W2S3Se [P3m1], under 1.5 GPa
functional: PBEsol0
calculated minimum vertical band gap: 2.583 eV

SnGe [P6_3/mmc]
functional: GFN1-xTB (tight binding)
modulus of rigidity (Hill average): 30.38 GPa
aggregate Young's modulus Y (VRH): 82.63 GPa
energy relative to the C2/m phase: 99.52 meV/atom

LiNbS3 [R3c], -1.5% (0001) biaxial strain
functional: r2SCAN meta-GGA
lattice parameter a: 6.204 Å
c: 17.24 Å
ρ: 3.399 g/cm3
nearest-neighbor distance averaged over all atoms: 2.340 Å
min. Nb–1NN distance: 2.299 Å
longest Nb–neighbour distance in the first coordination sphere: 2.299 Å

MgZnCl4 [C2/m], +1.6% equibiaxial strain in (100), other strain components zero
functional: PBEsol+D3
CBM effective mass: 0.41 m₀

ScPb2NbO6 [P4/mmm]
functional: WC
remark: doubtful
CBM effective mass: 0.43 m₀

In2PSb [P4/mmm]
functional: SevenNet-0 (machine-learned potential)
modulus of rigidity (Hill average): 26.25 GPa
aggregate Young's modulus Y (VRH): 68.95 GPa
elastic tensor component C11: 95.73 GPa
elastic tensor component C12: 55.76 GPa
elastic tensor component C13: 33.63 GPa
elastic tensor component C33: 116.7 GPa

Sc2SeTe2, sheet
functional: DFT (PBE)
remark: doubtful
E_vac − E_VBM: 5.4 eV

Sc3CoC4 [Immm], +2% (001) biaxial strain
functional: SCAN
average DOS within approximately ±0.2 eV of the Fermi level: 0.366 states/eV per atom